First-principles data

Compound	System	Theory	Internuclear distance of the scissile Al–P bond to the leaving group [Å]	Magnitude of the unstable-mode frequency [1/cm]
the first transition state in the aqueous cleavage of the Al-P bond of Al(OH)2(H2O)-PH2 (a cluster model of AlP) by HBr	3 further explicit waters, etchant at 1 mol/L, its parts already together, a path on which the metal first binds the new group; at this point: H transfer	B3LYP-D4/C-PCM	2.380	1133
2nd TS for Al-P cleavage with OH⁻(aq) as the etching species and the Al(OH)$_2$(H$_2$O)-PH$_2$ cluster standing in for AlP	3 further explicit waters, etchant at 1 mol/L, hydrolysis; at this point: H transfer	B3LYP-D4/C-PCM	4.130	671